DFT results

Formula	Symmetry	System	Functional	Remark	Classical capture barrier from the configuration-coordinate curves (hole capture at charge -1) [eV]	Marcus capture barrier (hole capture at charge -1) [eV]
alpha-Al2O3	R-3c	Na on Al's site, net spin 2 μB at charge 0 and 1 μB at charge -1	DFT (r2SCAN)	less sure for a partly filled level; from an extrapolated curve; such barriers missed their lab check, and real ones can be far lower	0.00	0.00